Q: What does r2SCAN meta-GGA give for MoCu3RuNi3 (space group No. 25)?
A: The transverse speed of sound in a polycrystal is 2.545 km/s and the elastic Debye temperature is 373.1 K.

Q: What does PET-OMat-S+D3(BJ) (machine-learned potential) give for Mg4ZnCd3Te8 (space group No. 5)?
A: The transverse speed of sound in a polycrystal is 1.612 km/s and the elastic Debye temperature is 168.4 K.

Task: estimate the PET-OMAD-S (machine-learned potential) result for TaW5As6 (space group No. 38).
Answer: transverse speed of sound in a polycrystal 2.462 km/s and elastic Debye temperature 327.0 K

Q: What does PET-OMat-S (machine-learned potential) give for FeCo4PtNi6 (space group No. 71)?
A: The transverse speed of sound in a polycrystal is 2.962 km/s and the elastic Debye temperature is 438.1 K.

Q: What does PET-OMat-S (machine-learned potential) give for Ti4Hf2Ir4Co2AlGa3 (space group No. 42)?
A: The transverse speed of sound in a polycrystal is 2.077 km/s and the elastic Debye temperature is 280.8 K.

Q: What does DFT (PBEsol) give for FrAgSnCl2F4 (space group No. 5)?
A: The transverse speed of sound in a polycrystal is 1.141 km/s and the elastic Debye temperature is 129.8 K.

Q: What does PET-OMAD-S (machine-learned potential) give for YScAlIn3Te6 (space group No. 5)?
A: The transverse speed of sound in a polycrystal is 1.838 km/s and the elastic Debye temperature is 196.7 K.

Task: estimate the Stillinger-Weber (force field) result for Cd3ZnSTe2Se (space group No. 6).
Answer: transverse speed of sound in a polycrystal 2.080 km/s and elastic Debye temperature 226.7 K